Calculated properties

r²SCAN on r²SCAN+rVV10 geometries run on clean (010) face of orthorhombic NiSi (Pnma, shortest axis b), surface Ni atom (bonded to H and 4 Si, and to Ge of the adsorbate; 0.3 Å above the adsorbate-free surface's top heavy atom) beside intact adsorbed GeH4, coverage 0.89 per nm² (remark: the thin slab distorts; the surface is metastable, as it has a lower form; partly dissociated, with a bond stretched by over 18%; at best metastable, as a reacted form is lower) finished: ground-state QTAIM charge of Ni = -0.41 e, final-state Bader charge of Ni, including the core-hole charge = -0.06 e
r²SCAN on r²SCAN+rVV10 geometries run on bare NiAl(110), surface Ni atom (bonded to 6 Al and 4 Ni, and to N of the adsorbate; 0.2 Å below the adsorbate-free surface's top heavy atom) beside intact adsorbed Co(CO)3(NO), coverage 1.08 per nm² finished: ground-state QTAIM charge of Ni = -1.26 e, final-state Bader charge of Ni, including the core-hole charge = -0.64 e